Relaxed structures from a DFT study of an ordered monolayer of the alcohol C12H26O (R-OH → RO* + H*, R = dodecyl, H* on a surface anion) on bare rutile SnO2(110)

They can include metastable forms, forms that only their symmetry keeps from distorting, and reference structures, such as a clean host or a free molecule. Many lattices were held, and may come from another functional. Learned potentials proposed many of the starting structures, and made any amorphous part.

A slab (24 C, 52 H, 34 O and 16 Sn atoms), relaxed in rev-vdW-DF2 with the first 24 atoms held:
126
Lattice="5.2423 3.6658 0 -3.8451 5.4987 0 0 0 48" pbc="T T F"
O 0.697 4.582 1
O 3.318 6.415 1
Sn -0.614 3.666 2.164
Sn 2.007 5.498 2.164
O 0.594 1.937 2.285
O 3.216 3.77 2.285
O -1.823 5.394 2.286
O 0.799 7.226 2.286
Sn 2.619 1.833 2.57
Sn 5.24 3.666 2.57
O 0.697 4.582 3.616
O 3.318 6.415 3.616
O 2.619 1.833 4.556
O 5.24 3.666 4.556
Sn 0.696 4.582 5.634
Sn 3.317 6.415 5.634
O 0.139 2.589 5.745
O 2.76 4.421 5.745
O -1.367 4.743 5.744
O 1.254 6.576 5.744
Sn 1.308 0.917 5.898
Sn 3.93 2.749 5.898
O 2.619 1.833 7.166
O 5.24 3.666 7.166
O -1.894 2.716 7.779
O 0.71 4.546 7.782
Sn -0.606 3.645 9.125
O -1.789 5.323 9.14
Sn 2.019 5.481 9.094
O 0.853 7.169 9.106
O 0.578 1.964 9.246
O 3.192 3.797 9.231
Sn -1.2 7.299 9.232
Sn 1.406 9.14 9.261
O 0.677 4.636 10.464
O 3.283 6.426 10.472
O -1.077 7.174 11.254
O 1.45 9.048 11.329
O 0.185 2.563 12.361
O 2.751 4.373 12.511
Sn 0.706 4.535 12.539
Sn 3.375 6.324 12.558
Sn -2.459 6.396 12.606
O -1.357 4.654 12.68
Sn 0.098 8.179 12.665
O 1.325 6.494 12.879
O 2.545 1.926 13.897
O 0.017 0.049 13.969
H -0.451 0.894 14.329
O -1.211 2.233 14.609
O 0.38 4.26 14.792
H -0.252 3.446 14.863
H -0.224 6.244 14.997
H 2.321 4.862 15.124
C -0.071 5.377 15.646
C 3.128 5.407 15.625
H -2.113 4.652 15.805
H 4.194 3.569 16.11
H 2.695 6.27 16.156
H 0.751 5.583 16.346
C -1.335 5.106 16.445
C 3.754 4.435 16.634
H -1.737 6.101 16.723
H 1.869 3.449 16.951
H -0.672 1.249 17.206
H -0.617 3.321 17.442
C 2.646 3.936 17.571
C -1.075 4.29 17.71
H 2.145 7.22 17.985
H 2.155 4.802 18.054
H -0.28 7.574 18.216
H -0.31 4.817 18.315
C -2.302 4.042 18.582
C 3.076 2.961 18.668
H 1.152 1.995 18.868
H -2.729 5.011 18.907
H 3.84 3.434 19.317
H -1.452 2.263 19.465
C 1.881 2.518 19.519
C -1.976 3.179 19.8
H 1.353 3.418 19.891
H 1.323 5.917 19.974
H -1.252 3.715 20.446
H -1.09 6.216 20.356
C 2.047 6.447 20.626
C 2.226 1.623 20.709
H 0.289 0.667 20.865
H 1.522 7.355 20.978
H 2.941 2.151 21.37
C 0.996 1.212 21.522
H 2.948 4.669 21.467
C 2.394 5.561 21.821
H 0.456 2.121 21.851
H 0.483 4.557 21.962
H -1.975 4.944 22.423
H 3.094 6.104 22.487
C 1.174 5.116 22.625
C -2.527 5.848 22.743
H 0.791 8.533 22.87
H 0.612 6.008 22.961
H -1.837 6.401 23.409
H 2.087 3.359 23.494
C -3.768 5.433 23.535
H -0.483 0.84 23.837
C 1.529 4.253 23.833
H -0.38 3.247 24.004
H 2.227 4.813 24.486
H 2.365 7.363 24.479
C 0.317 3.814 24.654
H -0.114 7.224 24.841
C 1.781 8.256 24.773
H -0.244 4.708 24.989
H 1.234 2.065 25.533
H -2.807 5.166 25.458
C 0.523 7.818 25.524
H 3.775 3.213 25.787
C 0.68 2.96 25.87
H -1.246 1.956 26.071
H 1.38 3.525 26.514
H 1.394 6.101 26.557
C -0.539 2.537 26.687
C 0.813 7.009 26.787
H -1.083 3.415 27.071
H -0.117 6.695 27.288
H -0.256 1.912 27.549
H 1.398 7.601 27.51

A slab (24 C, 52 H, 34 O and 16 Sn atoms), relaxed in rev-vdW-DF2 with the first 24 atoms held:
126
Lattice="5.2423 3.6658 0 -3.8451 5.4987 0 0 0 48" pbc="T T F"
O 0.697 4.582 1
O 3.318 6.415 1
Sn -0.614 3.666 2.164
Sn 2.007 5.498 2.164
O 0.594 1.937 2.285
O 3.216 3.77 2.285
O -1.823 5.394 2.286
O 0.799 7.226 2.286
Sn 2.619 1.833 2.57
Sn 5.24 3.666 2.57
O 0.697 4.582 3.616
O 3.318 6.415 3.616
O 2.619 1.833 4.556
O 5.24 3.666 4.556
Sn 0.696 4.582 5.634
Sn 3.317 6.415 5.634
O 0.139 2.589 5.745
O 2.76 4.421 5.745
O -1.367 4.743 5.744
O 1.254 6.576 5.744
Sn 1.308 0.917 5.898
Sn 3.93 2.749 5.898
O 2.619 1.833 7.166
O 5.24 3.666 7.166
O 0.67 4.622 7.773
O 3.282 6.461 7.77
O 0.534 1.997 9.118
Sn -0.643 3.677 9.082
O 3.179 3.848 9.129
Sn 2.003 5.53 9.09
Sn 2.589 1.874 9.246
Sn 5.223 3.691 9.276
O -1.802 5.371 9.264
O 0.812 7.201 9.26
O 0.738 4.511 10.395
O -1.907 2.73 10.491
O 2.478 2.032 11.285
O -0.09 0.141 11.356
Sn 0.672 4.604 12.393
O 1.165 6.581 12.366
O -1.352 4.816 12.458
Sn 3.237 6.515 12.618
Sn 1.303 1.005 12.694
Sn 3.866 2.789 12.677
O 0.069 2.688 12.832
O 2.684 4.513 12.829
O -3.782 5.418 13.989
O -1.182 7.3 13.96
H -3.197 4.603 14.368
O 2.834 7.053 14.591
H 1.239 5.693 14.893
H 1.962 2.66 15.267
C 2.058 6.193 15.459
H -0.115 1.67 15.793
H 2.704 5.39 15.85
O 1.429 3.072 16.002
H 0.816 7.822 16.162
C 0.614 2.028 16.549
C 1.419 6.997 16.586
H 1.246 1.155 16.823
H -0.253 5.652 16.787
H 2.213 7.46 17.202
C 0.519 6.103 17.442
H -0.769 3.388 17.451
C -0.12 2.552 17.766
H 3.568 4.694 17.787
H 1.112 5.254 17.827
H 3.06 2.155 18.219
C -0.948 1.489 18.485
H 0.621 2.98 18.467
C -0.168 6.821 18.606
H -0.288 0.665 18.819
H -1.793 5.403 18.77
H 2.891 6.555 19.348
H 0.597 7.284 19.261
C -1.031 5.862 19.431
C 3.552 5.735 19.688
H 1.993 4.24 19.793
H -0.401 5.023 19.784
H 1.468 1.829 20.295
H -0.956 2.544 20.37
C 2.73 4.715 20.47
C -1.732 6.496 20.634
H 3.388 3.898 20.819
H -3.315 5.024 20.755
H 1.349 6.154 21.311
H -0.976 6.954 21.302
C -2.568 5.491 21.429
C 2.002 5.331 21.663
H 0.421 3.86 21.79
H -1.917 4.663 21.77
H -0.105 1.419 22.296
H 2.743 5.807 22.336
C 1.17 4.328 22.459
C 0.555 0.597 22.634
H 0.389 8.271 22.747
H 1.821 3.503 22.804
H 1.298 1.067 23.308
H -0.192 5.776 23.314
C 1.131 8.741 23.422
C 0.46 4.951 23.659
H -1.126 3.487 23.804
H 1.793 7.918 23.755
H 3.587 4.652 24.303
H 1.212 5.422 24.323
C -0.367 3.951 24.465
C 4.251 3.831 24.633
H 2.702 2.33 24.714
H 0.284 3.122 24.801
H -0.252 0.632 25.314
H -1.727 5.39 25.344
C 3.433 2.794 25.403
C -1.063 4.569 25.677
H 0.253 7.471 25.727
H 2.613 6.756 25.831
H 2.015 4.179 26.32
H -0.307 5.042 26.335
C -1.874 3.561 26.489
C 2.699 3.366 26.615
H -1.209 2.74 26.818
H 2.101 2.593 27.126
H 3.407 3.782 27.35
H -3.238 5.002 27.394
C -2.563 4.185 27.701
H 2.08 7.113 28.256
H -1.824 4.611 28.398

A slab (24 C, 52 H, 34 O and 16 Sn atoms), relaxed in rev-vdW-DF2 with the first 24 atoms held:
126
Lattice="-6.4663 3.6658 0 -5.2423 -3.6658 0 0 0 48" pbc="T T F"
O -7.167 -0.917 1
O -4.546 0.916 1
Sn -5.856 0 2.164
Sn -3.235 1.833 2.164
O -4.648 -1.729 2.285
O -9.686 -0.105 2.286
O -2.027 0.104 2.285
O -7.065 1.728 2.286
Sn -2.623 -1.833 2.57
Sn -0.002 0 2.57
O -7.167 -0.917 3.616
O -4.546 0.916 3.616
O -2.624 -1.833 4.556
O -0.003 0 4.556
Sn -7.167 -0.917 5.634
Sn -4.546 0.916 5.634
O -5.103 -1.077 5.745
O -9.231 -0.756 5.744
O -2.482 0.756 5.745
O -6.61 1.077 5.744
Sn -3.934 -2.749 5.898
Sn -1.313 -0.916 5.898
O -2.623 -1.833 7.166
O -0.002 0 7.166
O -7.186 -0.886 7.768
O -4.574 0.957 7.766
Sn -8.475 -1.808 9.076
O -4.688 -1.664 9.132
Sn -5.878 0.007 9.079
O -2.071 0.165 9.134
Sn -5.261 -3.64 9.253
Sn -2.641 -1.806 9.276
O -9.66 -0.133 9.254
O -7.045 1.695 9.254
O -4.5 0.856 10.378
O -7.142 -0.952 10.486
O -5.357 -3.5 11.294
O -2.714 -1.702 11.361
O -9.286 -0.738 12.42
Sn -4.575 0.969 12.367
O -6.594 1.144 12.414
Sn -7.201 -0.858 12.609
Sn -3.994 -2.718 12.697
Sn -1.322 -0.847 12.69
O -5.113 -0.96 12.803
O -2.588 0.81 12.821
O -5.257 -3.655 13.961
O -9.008 1.723 14.026
H -8.451 0.94 14.426
O -7.584 -0.373 14.552
H -4.719 -0.416 15.343
H -6.651 -1.86 15.688
C -6.839 -0.772 15.717
H -5.683 1.055 15.728
H -6.613 3.487 15.69
C -5.535 -0.014 15.975
H -9.742 -0.689 16.534
H -7.519 -0.581 16.566
H -10.148 1.044 16.617
O -6.541 3.399 16.677
C -10.428 0.043 17.012
H -3.019 -0.466 17.342
C -5.17 -0.155 17.46
H -3.497 1.227 17.454
H -5.359 -1.201 17.771
C -3.736 0.217 17.836
H -5.873 0.467 18.044
C -10.259 0.013 18.519
H -8.464 1.233 18.518
H -8.159 -0.508 18.563
H -5.349 2.692 18.893
H -4.472 -2.907 18.968
C -8.822 0.283 18.961
H -6.981 -2.261 19.383
H -1.429 -0.329 19.378
C -3.529 0.186 19.354
H -3.857 -0.799 19.742
C -2.093 0.445 19.806
H -4.202 0.928 19.826
H -6.57 -0.24 20.503
C -8.656 0.333 20.479
H -6.839 1.506 20.478
H -9.028 -0.614 20.918
C -7.211 0.56 20.92
H -9.299 1.131 20.896
C -1.945 0.476 21.33
H -5.363 -2.024 21.379
H -6.328 3.561 21.41
H -2.597 1.269 21.745
C -5.752 -2.969 21.81
H -2.327 -0.474 21.753
C -7.041 0.608 22.437
H -5.216 1.769 22.44
H -4.957 0.023 22.462
H -7.421 -0.336 22.876
C -5.595 0.825 22.88
H -7.678 1.41 22.854
C -5.619 -2.921 23.333
H -3.787 -1.768 23.389
H -10.004 0.151 23.418
H -6.263 -2.116 23.733
C -4.184 -2.71 23.817
H -0.771 -0.196 23.763
H -3.341 0.295 24.411
C -5.424 0.871 24.398
H -3.605 2.038 24.396
H -5.799 -0.074 24.836
C -3.978 1.093 24.837
H -6.064 1.671 24.817
C -4.052 -2.664 25.341
H -2.21 -1.5 25.426
H -8.421 0.411 25.454
H -4.698 -1.86 25.738
H -10.914 0.061 25.768
C -9.081 1.216 25.812
H -7.217 -1.356 26.329
H -1.706 0.567 26.338
C -3.789 1.136 26.354
C -7.578 -2.303 26.772
H -4.153 0.189 26.798
H -4.424 1.936 26.783
H -9.01 1.246 26.912
C -7.384 -2.265 28.286
H -6.329 -2.098 28.555
H -7.979 -1.456 28.742
H -2.46 0.453 28.749

A slab (24 C, 52 H, 50 O and 24 Sn atoms), relaxed in rev-vdW-DF2 with the first 36 atoms held:
150
Lattice="-9.0874 1.8329 0 1.2239 -7.3316 0 0 0 48" pbc="T T F"
O -0.701 -4.583 1
O -7.167 -0.917 1
O -4.546 0.916 1
Sn -2.011 -5.499 2.164
Sn 0.61 -3.666 2.164
Sn -5.856 0 2.164
O -5.841 -5.604 2.286
O -3.22 -3.771 2.286
O -7.269 -3.562 2.285
O -0.599 -1.938 2.286
O -4.648 -1.729 2.285
O -2.027 0.104 2.285
Sn -5.245 -3.666 2.57
Sn -2.623 -1.833 2.57
Sn -0.002 0 2.57
O -0.701 -4.583 3.616
O -7.167 -0.917 3.616
O -4.546 0.916 3.616
O -5.245 -3.666 4.556
O -2.624 -1.833 4.556
O -0.003 0 4.556
Sn -0.701 -4.582 5.634
Sn -7.167 -0.917 5.634
Sn -4.546 0.916 5.634
O -1.258 -6.576 5.745
O -2.765 -4.422 5.744
O -7.725 -2.91 5.745
O -0.144 -2.589 5.744
O -5.103 -1.077 5.745
O -6.61 1.077 5.744
Sn -6.555 -4.582 5.898
Sn -3.934 -2.749 5.898
Sn -1.313 -0.916 5.898
O -5.245 -3.666 7.166
O -2.623 -1.833 7.166
O -0.002 0 7.166
O -0.73 -4.541 7.746
O -3.381 -6.388 7.781
O -7.167 -0.856 7.778
Sn -8.473 -1.8 9.041
Sn -2.044 -5.493 9.052
O -7.31 -3.497 9.141
O -4.699 -1.661 9.122
O -2.072 0.172 9.089
O -3.2 -3.798 9.241
O -0.578 -1.965 9.234
Sn -2.646 -1.799 9.25
Sn -5.867 0.024 9.171
Sn 1.194 -7.304 9.258
O -5.828 -5.623 9.278
Sn -5.261 -3.632 9.264
O -0.653 -4.647 10.34
O -7.165 -0.971 10.473
O -4.488 0.893 10.493
O 1.072 -7.194 11.331
O -5.331 -3.481 11.334
O -2.743 -1.647 11.28
Sn -0.728 -4.53 12.323
O -6.638 1.151 12.325
O -2.749 -4.336 12.407
O -0.221 -2.573 12.354
Sn -3.362 -6.335 12.618
Sn -6.596 -4.534 12.604
Sn -7.237 -0.825 12.57
Sn -3.941 -2.649 12.69
Sn -1.396 -0.889 12.702
O -1.267 -6.436 12.815
O -7.809 -2.858 12.79
O -5.189 -0.994 12.792
O -5.197 -3.782 13.988
O -2.623 -1.835 13.972
O -9.005 1.738 13.994
H -4.661 -4.607 14.344
H -8.465 0.938 14.4
O -7.701 -0.395 14.522
O -3.736 -5.858 14.601
H -2.238 -4.45 15.078
H -1.045 -6.633 15.28
H -7.914 -2.84 15.336
H -5.917 -1.186 15.256
C -2.759 -5.325 15.527
C -6.936 -0.949 15.609
H -4.074 -0.827 16.017
C -1.738 -6.313 16.076
C -7.587 -2.203 16.178
H -3.359 -4.924 16.367
H -5.715 -3.22 16.434
H -6.828 -0.163 16.378
H -7.617 -4.885 16.715
H 0.591 -3.765 16.747
H -1.728 -1.375 16.671
H -1.126 -5.74 16.801
C -3.544 -0.213 16.764
C -6.612 -3 17.043
H -3.583 -2.922 17.352
C -2.472 -1.073 17.435
H -4.296 0.1 17.517
H -5.34 -5.422 17.584
C -7.192 -4.313 17.562
H -6.262 -2.385 17.894
H -1.23 -3.502 18.049
C -3.042 -2.321 18.107
H -8.434 0.281 18.078
H -8.039 -4.101 18.244
H -1.925 -0.468 18.184
C -6.158 -5.169 18.289
H -3.114 -5.043 18.723
C -1.99 -3.192 18.794
H -3.804 -2.018 18.853
H -6.108 -0.246 18.891
C -7.956 0.877 18.88
H -5.687 -4.574 19.096
H -0.757 -5.61 19.44
C -2.573 -4.433 19.471
H -1.446 -2.587 19.544
H -7.961 -1.861 19.463
C -6.912 0.03 19.603
H -8.77 1.135 19.586
H -3.862 0.172 20.049
C -1.531 -5.306 20.173
H -3.336 -4.117 20.209
C -7.477 -1.239 20.24
H -5.606 -2.316 20.263
H -6.422 0.643 20.383
C -2.124 -6.557 20.822
H -7.445 -3.96 20.83
H -1.515 -0.374 20.817
H -1.004 -4.707 20.939
H -8.281 -0.963 20.949
C -6.418 -2.06 20.972
H -3.395 -1.954 21.335
H -2.909 -6.257 21.544
H -5.08 -4.424 21.541
C -2.313 -0.097 21.534
C -6.949 -3.345 21.606
H -5.948 -1.431 21.753
C -2.907 -1.37 22.137
H -1.073 -2.549 22.159
H -8.112 1.235 22.16
H -0.591 -6.839 22.328
C -5.86 -4.177 22.286
H -7.736 -3.095 22.344
C -1.878 -2.245 22.85
H -3.713 -1.095 22.844
C -6.39 -5.465 22.914
H -5.358 -3.562 23.057
H -2.335 -3.163 23.252
H -6.806 1.272 23.368
H -7.13 -5.247 23.702
H -1.406 -1.707 23.688

A slab (24 C, 52 H, 50 O and 24 Sn atoms), relaxed in rev-vdW-DF2 with the first 36 atoms held:
150
Lattice="7.8635 5.4987 0 -3.8451 5.4987 0 0 0 48" pbc="T T F"
O 0.697 4.582 1
O 3.318 6.415 1
O 5.939 8.248 1
Sn -0.614 3.666 2.164
Sn 2.007 5.498 2.164
Sn 4.628 7.331 2.164
O 0.594 1.937 2.285
O 3.216 3.77 2.285
O -1.823 5.394 2.286
O 5.837 5.603 2.285
O 0.799 7.226 2.286
O 3.42 9.059 2.286
Sn 2.619 1.833 2.57
Sn 5.24 3.666 2.57
Sn 7.861 5.499 2.57
O 0.697 4.582 3.616
O 3.318 6.415 3.616
O 5.939 8.248 3.616
O 2.619 1.833 4.556
O 5.24 3.666 4.556
O 7.861 5.499 4.556
Sn 0.696 4.582 5.634
Sn 3.317 6.415 5.634
Sn 5.939 8.248 5.634
O 0.139 2.589 5.745
O 2.76 4.421 5.745
O -1.367 4.743 5.744
O 5.381 6.254 5.745
O 1.254 6.576 5.744
O 3.875 8.409 5.744
Sn 1.308 0.917 5.898
Sn 3.929 2.749 5.898
Sn 6.551 4.582 5.898
O 2.619 1.833 7.166
O 5.24 3.666 7.166
O 7.861 5.499 7.166
O 3.284 6.461 7.746
O -1.926 2.812 7.778
O 0.638 4.605 7.777
Sn 1.972 5.509 9.047
Sn 4.63 7.367 9.045
O 3.159 3.835 9.088
O 5.795 5.678 9.087
O 0.548 2.002 9.175
Sn -0.63 3.689 9.164
Sn 5.211 3.707 9.248
O 0.819 7.204 9.242
O 3.434 9.032 9.243
Sn 2.602 1.869 9.265
O -1.811 5.377 9.275
Sn 7.834 5.525 9.265
O 3.371 6.341 10.341
O 0.743 4.562 10.478
O 5.936 8.2 10.478
O 2.545 2.022 11.334
O 5.093 3.877 11.281
O 7.708 5.625 11.333
O -1.414 4.815 12.333
Sn 3.297 6.436 12.326
O 1.276 6.659 12.357
O 3.784 8.404 12.391
Sn 1.254 0.989 12.602
Sn 0.631 4.68 12.587
Sn 5.87 8.341 12.581
Sn 3.936 2.835 12.701
Sn 6.467 4.601 12.707
O 0.081 2.672 12.782
O 2.705 4.53 12.817
O 5.298 6.341 12.817
O -3.76 5.402 13.973
O -1.179 7.226 13.98
O 1.418 9.123 13.985
H -3.155 4.599 14.335
H -0.62 6.396 14.344
O -2.318 3.398 14.544
O 0.271 5.221 14.562
H 2.109 6.212 14.86
H 4.81 7.011 15.1
H 2.161 3.622 15.391
C 1.351 5.617 15.423
C 4.928 8.027 15.519
H 3.914 8.416 15.746
H -0.137 2.363 15.855
H 4.041 5.17 15.861
C 2.027 4.445 16.114
H 6.987 6.281 16.134
H 0.925 6.315 16.168
C -0.734 1.782 16.583
C 3.386 4.842 16.69
H 0.384 8.362 16.731
C 5.772 7.95 16.779
H 1.364 4.063 16.91
H 2.03 1.549 17.072
H -1.952 3.473 17.176
H 6.099 4.467 17.187
H -2.573 5.473 17.316
C 4.087 3.709 17.431
H 3.267 5.708 17.371
H 5.19 7.391 17.536
C 1.395 0.975 17.774
C 0.029 1.646 17.899
C 5.439 4.122 18.008
H 2.524 7.672 18.093
H 3.438 3.341 18.248
H 0.162 2.648 18.352
H 0.281 6.289 18.373
H -0.589 1.074 18.62
H -0.451 4.697 18.597
H 5.296 4.995 18.675
C 2.284 8.503 18.786
H 4.261 9.376 18.758
C -0.363 5.701 19.055
C -1.746 6.343 19.126
H 1.58 8.086 19.53
C 3.558 8.951 19.498
H 2.191 1.849 19.583
H 2.344 5.525 19.639
H 4.394 6.958 19.599
H 1.602 3.936 19.84
H -2.386 5.76 19.816
H -1.608 3.085 20.042
H 3.314 9.776 20.196
C 1.706 4.929 20.32
C 4.247 7.828 20.27
C 0.326 5.576 20.415
H 3.665 3.155 20.944
H 4.433 4.742 20.878
H 0.421 6.578 20.877
C 5.596 8.234 20.86
H 6.408 6.232 20.964
H -0.313 4.988 21.1
H 3.578 7.474 21.079
H 0.437 2.342 21.297
H -2.406 3.603 21.532
C 3.792 4.098 21.507
C 6.298 7.114 21.625
C 2.42 4.757 21.661
C -0.188 2.021 22.15
H 2.532 5.742 22.155
H 1.793 4.147 22.338
H -3.198 5.512 22.274
H 5.661 6.785 22.469
H 1.643 8.855 22.671
H -0.296 2.908 22.803
C 4.494 3.806 22.831
C 0.521 0.904 22.912
H 1.523 1.214 23.251
H 3.904 3.107 23.447
H 4.636 4.728 23.419
H -0.056 0.596 23.8

A slab (24 C, 52 H, 50 O and 24 Sn atoms), relaxed in rev-vdW-DF2 with the first 36 atoms held:
150
Lattice="-9.0874 1.8329 0 1.2239 -7.3316 0 0 0 48" pbc="T T F"
O -0.701 -4.583 1
O -7.167 -0.917 1
O -4.546 0.916 1
Sn -2.011 -5.499 2.164
Sn 0.61 -3.666 2.164
Sn -5.856 0 2.164
O -5.841 -5.604 2.286
O -3.22 -3.771 2.286
O -7.269 -3.562 2.285
O -0.599 -1.938 2.286
O -4.648 -1.729 2.285
O -2.027 0.104 2.285
Sn -5.245 -3.666 2.57
Sn -2.623 -1.833 2.57
Sn -0.002 0 2.57
O -0.701 -4.583 3.616
O -7.167 -0.917 3.616
O -4.546 0.916 3.616
O -5.245 -3.666 4.556
O -2.624 -1.833 4.556
O -0.003 0 4.556
Sn -0.701 -4.582 5.634
Sn -7.167 -0.917 5.634
Sn -4.546 0.916 5.634
O -1.258 -6.576 5.745
O -2.765 -4.422 5.744
O -7.725 -2.91 5.745
O -0.144 -2.589 5.744
O -5.103 -1.077 5.745
O -6.61 1.077 5.744
Sn -6.555 -4.582 5.898
Sn -3.934 -2.749 5.898
Sn -1.313 -0.916 5.898
O -5.245 -3.666 7.166
O -2.623 -1.833 7.166
O -0.002 0 7.166
O -7.137 -0.959 7.747
O -0.699 -4.641 7.779
O -4.487 0.892 7.78
Sn 0.606 -3.698 9.044
O -5.794 -5.67 9.089
O -3.167 -3.834 9.124
O -0.557 -2.001 9.136
Sn -5.822 -0.005 9.051
Sn -1.998 -5.519 9.168
Sn -5.22 -3.699 9.248
O -7.289 -3.534 9.239
O -4.666 -1.7 9.239
Sn -2.605 -1.864 9.266
O -2.037 0.126 9.281
Sn -9.06 1.804 9.261
O -7.221 -0.841 10.34
O -3.371 -6.39 10.486
O -0.702 -4.527 10.478
O -5.123 -3.855 11.278
O -2.523 -2.016 11.337
O -8.939 1.687 11.336
O -1.216 -6.646 12.35
Sn -7.128 -0.962 12.321
O -7.644 -2.917 12.355
O -5.108 -1.161 12.351
Sn -0.633 -4.669 12.578
Sn -1.268 -0.969 12.624
Sn -4.493 0.829 12.606
Sn -6.471 -4.608 12.699
Sn -3.924 -2.848 12.683
O -2.685 -4.51 12.784
O -0.049 -2.645 12.817
O -6.587 0.947 12.814
O 1.153 -7.24 13.999
O -5.261 -3.632 13.966
O -2.671 -1.738 13.992
H 0.61 -6.424 14.392
H -3.251 -0.936 14.363
O -0.223 -5.181 14.529
O -4.177 0.253 14.578
H -6.119 -0.527 14.894
H 0.151 -3.231 15.215
H -4.625 -5.299 15.423
H -2.298 -4.075 15.454
C -5.285 -0.04 15.452
C -0.174 -4.218 15.599
H -7.923 0.815 16.051
C -4.57 -6.124 16.157
H -4.93 -0.798 16.174
H 0.596 -4.56 16.315
C -1.539 -4.094 16.256
H -1.524 -1.95 16.494
H -1.739 -5.008 16.845
H -6.297 -4.151 16.85
C -7.164 1.05 16.822
H -3.822 -5.819 16.911
H -3.855 -2.88 16.875
C -1.712 -2.845 17.117
H 0.582 -6.988 17.422
H -7.157 0.2 17.532
C -6.346 -5.001 17.56
C -3.122 -2.773 17.7
H -3.312 -0.618 17.814
H -0.963 -2.821 17.933
C -7.731 -5.048 18.208
H -5.59 -4.783 18.34
H -5.576 -1.681 18.304
H -3.288 -3.649 18.36
H -7.939 -2.901 18.449
C -3.423 -1.497 18.481
H 0.051 -0.458 18.837
H -1.103 -5.761 18.936
C -8.033 -3.816 19.066
C -4.822 -1.507 19.098
H -5.138 0.634 19.166
H -2.67 -1.362 19.281
C -0.328 -5.676 19.722
H -7.256 -3.723 19.85
H -4.907 -2.374 19.782
H -7.323 -0.464 19.786
C -5.171 -0.23 19.859
H -0.507 -3.534 19.979
H -0.422 -6.593 20.335
H -2.774 -4.602 20.4
C -6.537 -0.28 20.543
H -5.573 -5.468 20.638
C -0.625 -4.451 20.589
H -4.389 -0.033 20.618
C -2.026 -4.466 21.204
H -6.571 -1.149 21.23
H 0.069 -1.009 21.217
H -2.259 -2.319 21.333
C -6.862 0.994 21.321
H 0.131 -4.374 21.395
H -4.506 -3.398 21.775
H -2.128 -5.349 21.864
C -2.366 -3.201 21.994
C -8.237 0.981 21.987
H -7.244 -4.204 22.086
H -6.084 1.157 22.091
C -3.776 -3.218 22.586
H -4.074 -1.058 22.657
H -8.307 0.11 22.668
H -1.633 0.26 22.667
C -7.323 -5.072 22.767
H -1.626 -3.061 22.806
H -3.871 -4.081 23.272
C -4.141 -1.932 23.326
C 0.382 -6.921 23.419
H -6.547 -4.921 23.541
H -5.167 -1.971 23.724
H 0.169 -5.978 23.947
H -3.458 -1.751 24.173
H -0.925 -0.41 24.151

A slab (48 O and 24 Sn atoms), relaxed in rev-vdW-DF2 with the first 36 atoms held:
72
Lattice="-9.0874 1.8329 0 1.2239 -7.3316 0 0 0 48" pbc="T T F"
O -0.701 -4.583 1
O -7.167 -0.917 1
O -4.546 0.916 1
Sn -2.011 -5.499 2.164
Sn 0.61 -3.666 2.164
Sn -5.856 0 2.164
O -5.841 -5.604 2.286
O -3.22 -3.771 2.286
O -7.269 -3.562 2.285
O -0.599 -1.938 2.286
O -4.648 -1.729 2.285
O -2.027 0.104 2.285
Sn -5.245 -3.666 2.57
Sn -2.623 -1.833 2.57
Sn -0.002 0 2.57
O -0.701 -4.583 3.616
O -7.167 -0.917 3.616
O -4.546 0.916 3.616
O -5.245 -3.666 4.556
O -2.624 -1.833 4.556
O -0.003 0 4.556
Sn -0.701 -4.582 5.634
Sn -7.167 -0.917 5.634
Sn -4.546 0.916 5.634
O -1.258 -6.576 5.745
O -2.765 -4.422 5.744
O -7.725 -2.91 5.745
O -0.144 -2.589 5.744
O -5.103 -1.077 5.745
O -6.61 1.077 5.744
Sn -6.555 -4.582 5.898
Sn -3.934 -2.749 5.898
Sn -1.313 -0.916 5.898
O -5.245 -3.666 7.166
O -2.623 -1.833 7.166
O -0.002 0 7.166
O -0.7 -4.584 7.744
O -7.167 -0.918 7.744
O -4.546 0.916 7.743
Sn -2.01 -5.501 9.028
Sn 0.611 -3.669 9.028
Sn -5.855 -0.003 9.027
O -5.801 -5.662 9.181
O -3.18 -3.828 9.181
O -7.306 -3.509 9.181
O -0.559 -1.995 9.181
O -4.685 -1.677 9.182
O -2.064 0.157 9.18
Sn -5.242 -3.67 9.297
Sn -2.621 -1.837 9.297
Sn 0 -0.004 9.297
O -0.701 -4.583 10.392
O -7.168 -0.916 10.391
O -4.546 0.916 10.39
O -5.231 -3.687 11.344
O -2.611 -1.851 11.344
O -9.078 1.814 11.344
Sn -0.699 -4.587 12.398
Sn -7.165 -0.92 12.396
Sn -4.544 0.912 12.396
O -1.29 -6.532 12.674
O -2.724 -4.482 12.732
O -7.756 -2.866 12.669
O -0.102 -2.649 12.735
O -5.135 -1.033 12.67
O -6.568 1.016 12.737
Sn -6.552 -4.586 12.819
Sn -3.931 -2.753 12.818
Sn -1.31 -0.921 12.819
O 1.211 -7.316 14.014
O -5.255 -3.65 14.013
O -2.635 -1.817 14.013
